DFT results

| crystal | case | functional | remark | adsorption energy of the unreacted molecule (negative = exothermic) [eV] | ΔE (separated reactants → separated products) [eV] | energy of the adsorbed products relative to the separated reactants, before desorption [eV] | E_des(product) [eV] |
|---|---|---|---|---|---|---|---|
| a-SiO₂ with an areal fluorine density of 4.1×10¹⁴ cm⁻² | ligand transfer F* + Al(CH3)3 → CH3* + AlF(CH3)2, which hands CH3 to a top Si atom (originally bonded to 3 O and 1 F), 1.45 nm^2 surface supercell | r²SCAN+rVV10 | not checked against measurements; one patch of a glass that a learned potential made | -0.64 | -0.70 | -1.39 | 0.70 |